## gaseous RuF2(CO)4, name: tetracarbonyldifluororuthenium
ωB97X-D3(BJ) results
largest carbon–ruthenium–fluorine bond angle: 176 deg
F–Ru–F angle: 88 deg